DFT results

| Crystal | Space group | Method | Result |
|---|---|---|---|
| francium potassium chromium chloride Fr2KCrCl6 | Fm-3m | r2SCAN+U+rVV10 | average volume of francium atoms by Bader partitioning 42.2 Å3; average volume of potassium atoms by Bader partitioning 19.1 Å3; average volume of chromium atoms by Bader partitioning 9.1 Å3; average volume of chlorine atoms by Bader partitioning 31.3 Å3 |
| sodium plutonium telluride Na2PuTe3 | C2/m | r2SCAN+rVV10 | average volume of sodium atoms by Bader partitioning 10.2 Å3; average volume of plutonium atoms by Bader partitioning 22.0 Å3; average volume of tellurium atoms by Bader partitioning 49.3 Å3 |
| barium palladium bismuth antimonide Ba2Pd6BiSb | C2/m | r2SCAN+rVV10 | average volume of barium atoms by Bader partitioning 27.2 Å3; average volume of palladium atoms by Bader partitioning 22.3 Å3; average volume of bismuth atoms by Bader partitioning 28.1 Å3; average volume of antimony atoms by Bader partitioning 24.4 Å3 |
| Sr3CuNb2O9 | C2/m | r2SCAN+U | average volume of strontium atoms by Bader partitioning 16.4 Å3; average volume of copper atoms by Bader partitioning 8.6 Å3; average volume of niobium atoms by Bader partitioning 8.7 Å3; average volume of oxygen atoms by Bader partitioning 13.2 Å3 |